Calculated properties

Calculations on GaIrSrZn in R3m with r²SCAN yield a number of electrons in occupied 5d states per Ir atom of 8.5, an Ir 5d-band center vs. E_F (occupied states) of -2.36 eV, a number of electrons in occupied 3d states per Zn atom of 10, a Zn 3d-band center vs. E_F (occupied states) of -7.45 eV, a number of electrons in occupied 4s states per Ga atom of 1.4 and a Ga 4s-band center vs. E_F (occupied states) of -6.97 eV.